We ran r2SCAN+rVV10 shifted to the HSE06 gap on BaCeAlS4 (P21/m) and found that its refractive index for 589 nm light polarised at an angle of 20° to the b-axis is 2.20, its refractive index for 589 nm light polarised at an angle of 48° to the a-axis is 2.20 and its n (λ = 589 nm, E at 29° to c) is 2.24.
We ran r2SCAN+U+rVV10 on K3Cu2PdBr9 (No. 164) and found that its cell volume per atom is 26.7 A^3/atom.
We ran r²SCAN on HfRuAl (No. 63) and found that its g(EF) is 0.51 per eV per atom.
We ran r²SCAN on BaPd2Ge (Cmcm) and found that its first-neighbor distance r(Pd–Ge) is 2.56 Å and its first-neighbor distance r(Ba–Pd) is 3.30 Å.
When NiCu5Al6 (No. 65) is calculated with r²SCAN, the mean Bader basin volume V_Bader of Ni is 19.1 Å3, the mean Bader basin volume V_Bader of Cu is 17.8 Å3 and the mean Bader basin volume V_Bader of Al is 7.3 Å3.
We ran r²SCAN on Y2CuAu3Ge4 (No. 115) and found that its average interband contribution to Im(ε) in the 800–2500 nm range is 31.
We ran r²SCAN on Ba2BiO4 (No. 139) and found that its Vzz(Ba) is -9.41 ×10²¹ V/m², its EFG asymmetry (Ba) is 0.00, its absolute value of the nuclear quadrupole coupling constant of barium is 53.7 MHz, its highest NQR transition frequency for Ba is 26.8 MHz, its Vzz(Bi) is -11.0 ×10²¹ V/m² and its EFG asymmetry (Bi) is 0.00.
When LaWC2 (No. 62) is calculated with r²SCAN, the average interband contribution to Im(ε) in the 800–2500 nm range is 23.
When Ca6Ir2Au (No. 71) is calculated with r²SCAN, the nearest-neighbour spacing d(Ir–Ir) is 2.56 Å, the first-neighbor distance r(Ca–Ir) is 2.84 Å, the first-neighbor distance r(Ir–Au) is 2.86 Å and the first-neighbor distance r(Ca–Au) is 3.19 Å.
We ran r²SCAN on TaNbPd2B2 (Amm2) and found that its cell volume per atom is 12.4 A^3/atom.
When Nb4GaC2N (No. 187) is calculated with r²SCAN (remark: metallic, and in good metals electrons carry most of the heat), the B/G is 1.69, the longitudinal wave velocity is 7.15 km s⁻¹, the transverse speed of sound is 4.11 km s⁻¹, the Debye velocity is 4.57 km s⁻¹, the Debye temperature θD is 579 K and the κ_min is 1.6 W/(m·K).
When RbKGeSe2S (No. 12) is calculated with r2SCAN+rVV10, the cell volume per atom is 30.8 A^3/atom.
We ran r²SCAN on Y5Rh5Ga (No. 63) and found that its number of 4p electrons per gallium atom in filled states is 2.1 and its centroid of the occupied Ga 4p PDOS (EF = 0) is -3.21 eV.
When C13H19NO2 (No. 9) is calculated with r2SCAN+rVV10, the effective mass mn* for electrons 3° away from the a axis is 1.8 m0 and the effective electron mass at 3° to the ab-plane normal is 5.0 m0.
We ran r2SCAN+U on Na2CuMnF8 (C2/m) and found that its heat of formation is -2.56 eV per atom.
We ran r²SCAN on La6CoPt2 (P21/c) and found that its bulk modulus of elasticity is 34.2 GPa.
We ran r²SCAN on La6Ir3Au2 (No. 12) and found that its first-neighbor distance r(La–Ir) is 2.83 Å and its first-neighbor distance r(La–Au) is 3.16 Å.
When Pt4GaAl (No. 63) is calculated with r²SCAN, the bulk resistivity times mean free path along the axis where the product is largest is 21.2 ×10⁻¹⁶ Ω m².
When scandium disilicide (ScSi2) (No. 141) is calculated with r²SCAN, the real part of the dielectric function at 633 nm is 1.8 and the ε2 at 633 nm is 21.
When TlAg2VCl6 (No. 1) is calculated with r2SCAN+U+rVV10, the first-neighbor distance r(V–Cl) is 2.37 Å, the first-neighbor distance r(Ag–Cl) is 2.64 Å and the first-neighbor distance r(Tl–Cl) is 3.02 Å.
We ran r²SCAN on Bi(BF4)3 (No. 176) and found that its ΔE(VB1–VB2) is 0.00 eV.
We ran r²SCAN on Fe2Ir3Zn (P4/mmm) and found that its colour parameter L* is 81, its CIELAB a* is -3, its b* is 2 and its C*ab is 3.
When La2MnRh3Ge4 (No. 115) is calculated with r²SCAN, the B0 is 116 GPa.
We ran r²SCAN on Ir2ZrGe (No. 63) and found that its g(EF) is 0.62 per eV per atom.